First-principles data

According to LAK on r2SCAN geometries, a Ga atom (bonded to 4 O; 3.60 Å from the defect) at interstitial H (charge +1; as a hydroxyl; nearest metals Ga at 2.3 Å, Zn at 2.5 Å, Zn at 2.7 Å, In at 2.8 Å and In at 3.5 Å) in amorphous InGaZnO4 (cooled at 270 K/ps) (remark: such values missed their lab check; a learned potential made the glass; includes a lasting rearrangement of the glass) has a ⁷¹Ga quadrupole coupling C_Q (eQV_zz/h) of 8.4 MHz.